{"compound": "amorphous In-Zn oxide (In:Zn = 1:3)", "system": "In atom (bonded to 6 O; to 5 O without the defect; 3.48 Å from the defect) at an O vacancy (charge +2; the missing O was bonded to 3 In and 1 Zn; nearest metals In at 2.0 Å, Zn at 2.3 Å, In at 2.4 Å, In at 2.7 Å and In at 3.5 Å)", "method": "r²SCAN", "remark": "not checked against measurements; a learned potential made the glass; includes a lasting rearrangement of the glass; without the cell's charged background, about 0.2 eV higher per unit of positive charge; with the core hole its sign may differ", "In 1s BE shift (initial state only) vs. mean In BE of the defect-free film [eV]": -0.06, "initial-state contribution to the In 1s binding energy shift, referenced to the same atom with no defect present [eV]": 0.05}
{"compound": "amorphous InGaO_x (In/Ga = 2/1)", "system": "In atom (bonded to 5 O; to 6 O without the defect; 3.92 Å from the defect) at an O vacancy (charge 0; the missing O was bonded to 2 In and 2 Ga; nearest metals In at 1.8 Å, Ga at 1.8 Å, In at 2.1 Å, Ga at 2.3 Å and Ga at 3.7 Å)", "method": "r²SCAN", "remark": "not checked against measurements; a learned potential made the glass; with the core hole its sign may differ", "In 1s BE shift (initial state only) vs. mean In BE of the defect-free film [eV]": 0.49, "initial-state contribution to the In 1s binding energy shift, referenced to the same atom with no defect present [eV]": -0.06}
{"compound": "amorphous InZnO_x (In/Zn = 5/1)", "system": "In atom (bonded to 6 O; 2.73 Å from the defect) at interstitial H (charge +1; as a hydroxyl; nearest metals Zn at 2.4 Å, In at 2.6 Å, In at 2.7 Å, In at 2.8 Å and Zn at 2.8 Å)", "method": "r²SCAN", "remark": "not checked against measurements; a learned potential made the glass; without the cell's charged background, about 0.2 eV higher per unit of positive charge; with the core hole its sign may differ", "In 1s BE shift (initial state only) vs. mean In BE of the defect-free film [eV]": -0.20, "initial-state contribution to the In 1s binding energy shift, referenced to the same atom with no defect present [eV]": 0.26}
{"compound": "amorphous InGaO_x (In/Ga = 1/1)", "system": "In atom (bonded to 5 O; 3.51 Å from the defect) at interstitial H (charge -1; as a hydroxyl; nearest metals Ga at 2.3 Å, Ga at 2.6 Å, In at 2.6 Å, In at 2.9 Å and Ga at 3.1 Å)", "method": "r²SCAN", "remark": "not checked against measurements; a learned potential made the glass; metals trap two of the electrons, and in HSE06 such forms are almost never as stable as charge +1; includes a lasting rearrangement of the glass; without the cell's charged background, about 0.2 eV higher per unit of positive charge; with the core hole its sign may differ", "In 1s BE shift (initial state only) vs. mean In BE of the defect-free film [eV]": 0.12, "initial-state contribution to the In 1s binding energy shift, referenced to the same atom with no defect present [eV]": 0.07}
{"compound": "In-Ga-Zn oxide (amorphous, 1:4:1 metal atomic ratio)", "system": "In atom (bonded to 5 O; to 6 O without the defect; 2.54 Å from the defect) at an O vacancy holding one H (charge +1; as H on metal; the missing O was bonded to 1 In and 3 Ga; nearest metals Ga at 1.9 Å, Ga at 2.1 Å, Ga at 2.5 Å, In at 2.5 Å and Ga at 3.2 Å)", "method": "r²SCAN", "remark": "not checked against measurements; a learned potential made the glass; without the cell's charged background, about 0.2 eV higher per unit of positive charge; with the core hole its sign may differ", "In 1s BE shift (initial state only) vs. mean In BE of the defect-free film [eV]": 0.36, "initial-state contribution to the In 1s binding energy shift, referenced to the same atom with no defect present [eV]": 0.30}
{"compound": "In-Ga-Zn oxide (amorphous, 10:1:1 metal atomic ratio)", "system": "In atom (bonded to 6 O; 3.64 Å from the defect) at interstitial H (charge -1; as a hydroxyl; nearest metals In at 2.5 Å, In at 2.7 Å, In at 2.8 Å, Ga at 2.8 Å and Ga at 2.9 Å)", "method": "r²SCAN", "remark": "not checked against measurements; a learned potential made the glass; it may ionize in a larger cell; metals trap two of the electrons, and in HSE06 such forms are almost never as stable as charge +1; without the cell's charged background, about 0.2 eV higher per unit of positive charge; with the core hole its sign may differ", "In 1s BE shift (initial state only) vs. mean In BE of the defect-free film [eV]": -0.12, "initial-state contribution to the In 1s binding energy shift, referenced to the same atom with no defect present [eV]": 0.22}
{"compound": "amorphous In-Ga-Zn oxide (In:Ga:Zn = 3:1:2)", "system": "In atom (bonded to 5 O; 3.44 Å from the defect) at interstitial H (charge +1; as a hydroxyl; nearest metals In at 2.4 Å, In at 2.4 Å, Ga at 2.4 Å, Zn at 2.6 Å and Zn at 3.2 Å)", "method": "r²SCAN", "remark": "not checked against measurements; a learned potential made the glass; without the cell's charged background, about 0.2 eV higher per unit of positive charge; with the core hole its sign may differ", "In 1s BE shift (initial state only) vs. mean In BE of the defect-free film [eV]": 0.03, "initial-state contribution to the In 1s binding energy shift, referenced to the same atom with no defect present [eV]": 0.04}
{"compound": "amorphous form of In2O3", "system": "In atom (bonded to 5 O and 1 H; to 5 O without the defect; 2.02 Å from the defect) at an O vacancy holding one H (charge +1; as H on metal; the missing O was bonded to 4 In; nearest metals In at 2.3 Å, In at 2.4 Å, In at 2.5 Å, In at 2.5 Å and In at 3.0 Å)", "method": "r²SCAN", "remark": "not checked against measurements; a learned potential made the glass; without the cell's charged background, about 0.2 eV higher per unit of positive charge; with the core hole its sign may differ", "In 1s BE shift (initial state only) vs. mean In BE of the defect-free film [eV]": -0.55, "initial-state contribution to the In 1s binding energy shift, referenced to the same atom with no defect present [eV]": -0.12}
{"compound": "amorphous form of InGaZnO4", "system": "In atom (bonded to 5 O; 3.42 Å from the defect) at an O vacancy holding one H (charge -1; as H on metal; the missing O was bonded to 2 Ga and 1 Zn; nearest metals Ga at 1.4 Å, Zn at 1.9 Å, Ga at 2.3 Å, Ga at 3.0 Å and Zn at 3.4 Å)", "method": "r²SCAN", "remark": "not checked against measurements; a learned potential made the glass; it may ionize in a larger cell; metals trap two of the electrons, and in HSE06 such forms are almost never as stable as charge +1; without the cell's charged background, about 0.2 eV higher per unit of positive charge; with the core hole its sign may differ", "In 1s BE shift (initial state only) vs. mean In BE of the defect-free film [eV]": -0.38, "initial-state contribution to the In 1s binding energy shift, referenced to the same atom with no defect present [eV]": -0.15}
{"compound": "amorphous In-Ga-Zn oxide (In:Ga:Zn = 2:1:1)", "system": "In atom (bonded to 5 O; 2.80 Å from the defect) at an O vacancy with one H 2.1 Å away (charge -1; as H on metal; the missing O was bonded to 2 In and 1 Ga; the metals nearest to the vacant site are Ga at 1.5 Å, In at 1.7 Å, In at 2.3 Å, Ga at 3.8 Å and In at 3.9 Å)", "method": "r²SCAN", "remark": "not checked against measurements; a learned potential made the glass; metals trap two of the electrons, and in HSE06 such forms are almost never as stable as charge +1; without the cell's charged background, about 0.2 eV higher per unit of positive charge; with the core hole its sign may differ", "In 1s BE shift (initial state only) vs. mean In BE of the defect-free film [eV]": 0.11, "initial-state contribution to the In 1s binding energy shift, referenced to the same atom with no defect present [eV]": 0.11}
{"compound": "amorphous In-Ga-Zn oxide (In:Ga:Zn = 3:1:1)", "system": "In atom (bonded to 6 O; 3.50 Å from the defect) at an O vacancy holding one H (charge +1; as H on metal; the missing O was bonded to 3 In and 1 Zn; nearest metals In at 2.1 Å, In at 2.2 Å, Zn at 2.6 Å, In at 2.7 Å and Zn at 2.9 Å)", "method": "r²SCAN", "remark": "not checked against measurements; a learned potential made the glass; without the cell's charged background, about 0.2 eV higher per unit of positive charge; with the core hole its sign may differ", "In 1s BE shift (initial state only) vs. mean In BE of the defect-free film [eV]": -0.16, "initial-state contribution to the In 1s binding energy shift, referenced to the same atom with no defect present [eV]": 0.06}
{"compound": "In-Ga-Zn oxide (amorphous, 5:1:3 metal atomic ratio)", "system": "In atom (bonded to 5 O; 3.71 Å from the defect) at an O vacancy holding one H (charge -1; as H on metal; the missing O was bonded to 2 In and 2 Zn; nearest metals In at 1.6 Å, In at 2.0 Å, Zn at 2.1 Å, Zn at 3.2 Å and Zn at 3.5 Å)", "method": "r²SCAN", "remark": "not checked against measurements; a learned potential made the glass; metals trap two of the electrons, and in HSE06 such forms are almost never as stable as charge +1; without the cell's charged background, about 0.2 eV higher per unit of positive charge; with the core hole its sign may differ", "In 1s BE shift (initial state only) vs. mean In BE of the defect-free film [eV]": 0.25, "initial-state contribution to the In 1s binding energy shift, referenced to the same atom with no defect present [eV]": 0.19}
{"compound": "In-Ga-Zn oxide (amorphous, 2:3:1 metal atomic ratio)", "system": "In atom (bonded to 6 O; to 5 O without the defect; 3.83 Å from the defect) at an O vacancy (charge +2; the missing O was bonded to 1 In and 2 Ga; nearest metals In at 2.0 Å, Ga at 2.3 Å, Ga at 2.5 Å, Ga at 3.5 Å and Ga at 3.7 Å)", "method": "r²SCAN", "remark": "not checked against measurements; a learned potential made the glass; includes a lasting rearrangement of the glass; without the cell's charged background, about 0.2 eV higher per unit of positive charge; with the core hole its sign may differ", "In 1s BE shift (initial state only) vs. mean In BE of the defect-free film [eV]": -0.02, "initial-state contribution to the In 1s binding energy shift, referenced to the same atom with no defect present [eV]": -0.01}
{"compound": "In-Ga-Zn oxide (amorphous, 3:2:1 metal atomic ratio)", "system": "In atom (bonded to 6 O; 3.75 Å from the defect) at an O vacancy holding two H (charge +2; as one H on metal and a hydroxyl; the missing O was bonded to 2 In and 2 Ga; nearest metals Ga at 1.7 Å, In at 2.3 Å, In at 2.4 Å, Ga at 2.6 Å and In at 3.5 Å)", "method": "r²SCAN", "remark": "not checked against measurements; a learned potential made the glass; without the cell's charged background, about 0.2 eV higher per unit of positive charge; with the core hole its sign may differ", "In 1s BE shift (initial state only) vs. mean In BE of the defect-free film [eV]": 0.41, "initial-state contribution to the In 1s binding energy shift, referenced to the same atom with no defect present [eV]": 0.02}
{"compound": "In-Ga-Zn oxide (amorphous, 1:1:2 metal atomic ratio)", "system": "In atom (bonded to 5 O; 3.76 Å from the defect) at an O vacancy (charge +2; the missing O was bonded to 1 In, 1 Ga and 1 Zn; nearest metals In at 2.2 Å, Ga at 2.3 Å, Zn at 2.4 Å, Zn at 3.2 Å and Zn at 3.3 Å)", "method": "r²SCAN", "remark": "not checked against measurements; a learned potential made the glass; without the cell's charged background, about 0.2 eV higher per unit of positive charge; with the core hole its sign may differ", "In 1s BE shift (initial state only) vs. mean In BE of the defect-free film [eV]": 0.22, "initial-state contribution to the In 1s binding energy shift, referenced to the same atom with no defect present [eV]": 0.12}
{"compound": "amorphous InZnO_x (In/Zn = 1/1)", "system": "In atom (bonded to 5 O; 3.41 Å from the defect) at an O vacancy (charge 0; the missing O was bonded to 1 In and 2 Zn; nearest metals In at 1.2 Å, Zn at 1.8 Å, Zn at 1.8 Å, In at 3.4 Å and Zn at 3.5 Å)", "method": "r²SCAN", "remark": "not checked against measurements; a learned potential made the glass; with the core hole its sign may differ", "In 1s BE shift (initial state only) vs. mean In BE of the defect-free film [eV]": 0.06, "initial-state contribution to the In 1s binding energy shift, referenced to the same atom with no defect present [eV]": 0.03}
{"compound": "amorphous In-Ga-Zn oxide (In:Ga:Zn = 5:1:6)", "system": "In atom (bonded to 5 O; 3.15 Å from the defect) at interstitial H (charge +1; as a hydroxyl; nearest metals In at 2.6 Å, In at 2.7 Å, In at 2.7 Å, Zn at 2.9 Å and Ga at 2.9 Å)", "method": "r²SCAN", "remark": "not checked against measurements; a learned potential made the glass; includes a lasting rearrangement of the glass; without the cell's charged background, about 0.2 eV higher per unit of positive charge; with the core hole its sign may differ", "In 1s BE shift (initial state only) vs. mean In BE of the defect-free film [eV]": -0.07, "initial-state contribution to the In 1s binding energy shift, referenced to the same atom with no defect present [eV]": -0.18}
{"compound": "amorphous In-Ga oxide (In:Ga = 1:2)", "system": "In atom (bonded to 5 O; 2.94 Å from the defect) at an O vacancy (charge +2; the missing O was bonded to 2 In and 1 Ga; nearest metals In at 2.1 Å, Ga at 2.2 Å, In at 2.5 Å, In at 2.9 Å and In at 3.1 Å)", "method": "r²SCAN", "remark": "not checked against measurements; a learned potential made the glass; includes a lasting rearrangement of the glass; without the cell's charged background, about 0.2 eV higher per unit of positive charge; with the core hole its sign may differ", "In 1s BE shift (initial state only) vs. mean In BE of the defect-free film [eV]": -0.16, "initial-state contribution to the In 1s binding energy shift, referenced to the same atom with no defect present [eV]": -0.03}
{"compound": "In-Ga-Zn oxide (amorphous, 2:1:2 metal atomic ratio)", "system": "In atom (neighbours O at 2.04, 2.07, 2.12, 2.28 and 2.45 Å; nearest metal In at 3.19 Å; 2.77 Å from the defect) at interstitial H (charge +1; as a hydroxyl; nearest metals Zn at 2.5 Å, Zn at 2.6 Å, In at 2.8 Å, In at 2.8 Å and In at 3.2 Å)", "method": "r²SCAN", "remark": "not checked against measurements; a learned potential made the glass; includes a lasting rearrangement of the glass; without the cell's charged background, about 0.2 eV higher per unit of positive charge; with the core hole its sign may differ", "In 1s BE shift (initial state only) vs. mean In BE of the defect-free film [eV]": 0.69, "initial-state contribution to the In 1s binding energy shift, referenced to the same atom with no defect present [eV]": 0.58}
{"compound": "amorphous In-Zn oxide (In:Zn = 2:1)", "system": "In atom (neighbours O at 2.13, 2.15, 2.19 and 2.20 Å; H at 1.74 Å; nearest metal Zn at 3.15 Å; 1.74 Å from the defect) at an O vacancy holding two H (charge 0; as two H on metals; the missing O was bonded to 1 In and 2 Zn; nearest metals Zn at 2.0 Å, In at 2.1 Å, Zn at 2.3 Å, In at 3.4 Å and In at 3.4 Å)", "method": "r²SCAN", "remark": "not checked against measurements; a learned potential made the glass; with the core hole its sign may differ", "In 1s BE shift (initial state only) vs. mean In BE of the defect-free film [eV]": 0.15, "initial-state contribution to the In 1s binding energy shift, referenced to the same atom with no defect present [eV]": 0.06}
{"compound": "In-Ga-Zn oxide (amorphous, 1:1:4 metal atomic ratio)", "system": "In atom (bonded to 5 O; 3.75 Å from the defect) at an O vacancy with one H 4.2 Å away (charge -1; as H on metal; the missing O was bonded to 4 Zn; the metals nearest to the vacant site are Zn at 1.5 Å, Zn at 1.7 Å, In at 2.1 Å, Zn at 2.7 Å and Zn at 3.3 Å)", "method": "r²SCAN", "remark": "not checked against measurements; a learned potential made the glass; it may ionize in a larger cell; metals trap two of the electrons, and in HSE06 such forms are almost never as stable as charge +1; without the cell's charged background, about 0.2 eV higher per unit of positive charge; with the core hole its sign may differ", "In 1s BE shift (initial state only) vs. mean In BE of the defect-free film [eV]": -0.06, "initial-state contribution to the In 1s binding energy shift, referenced to the same atom with no defect present [eV]": -0.20}
{"compound": "In-Ga-Zn oxide (amorphous, 1:3:2 metal atomic ratio)", "system": "In atom (bonded to 6 O; 3.62 Å from the defect) at an O vacancy holding one H (charge -1; as H on metal; the missing O was bonded to 2 Ga and 1 Zn; nearest metals Ga at 1.6 Å, Zn at 1.7 Å, Ga at 1.9 Å, Ga at 2.9 Å and Zn at 3.4 Å)", "method": "r²SCAN", "remark": "not checked against measurements; a learned potential made the glass; it may ionize in a larger cell; metals trap two of the electrons, and in HSE06 such forms are almost never as stable as charge +1; without the cell's charged background, about 0.2 eV higher per unit of positive charge; with the core hole its sign may differ", "In 1s BE shift (initial state only) vs. mean In BE of the defect-free film [eV]": -0.02, "initial-state contribution to the In 1s binding energy shift, referenced to the same atom with no defect present [eV]": 0.05}
{"compound": "In-Ga-Zn oxide (amorphous, 2:1:3 metal atomic ratio)", "system": "In atom (with a share of the trapped electrons; neighbours O at 2.05, 2.20, 2.39 and 2.41 Å; nearest metal In at 2.88 Å; 1.31 Å from the defect) at an O vacancy (charge 0; the missing O was bonded to 2 In and 2 Zn; nearest metals In at 1.3 Å, Zn at 2.1 Å, In at 2.4 Å, Zn at 3.1 Å and Zn at 3.1 Å)", "method": "r²SCAN", "remark": "not checked against measurements; a learned potential made the glass; with the core hole its sign may differ", "In 1s BE shift (initial state only) vs. mean In BE of the defect-free film [eV]": 0.37, "initial-state contribution to the In 1s binding energy shift, referenced to the same atom with no defect present [eV]": 0.74}
{"compound": "amorphous In-Ga-Zn oxide (In:Ga:Zn = 4:2:3)", "system": "In atom (bonded to 6 O; 3.97 Å from the defect) at an O vacancy holding one H (charge -1; as H on metal; the missing O was bonded to 3 In and 1 Zn; nearest metals In at 2.0 Å, In at 2.0 Å, Zn at 2.3 Å, In at 2.7 Å and Zn at 3.2 Å)", "method": "r²SCAN", "remark": "not checked against measurements; a learned potential made the glass; it may ionize in a larger cell; metals trap two of the electrons, and in HSE06 such forms are almost never as stable as charge +1; without the cell's charged background, about 0.2 eV higher per unit of positive charge; with the core hole its sign may differ", "In 1s BE shift (initial state only) vs. mean In BE of the defect-free film [eV]": -0.34, "initial-state contribution to the In 1s binding energy shift, referenced to the same atom with no defect present [eV]": -0.08}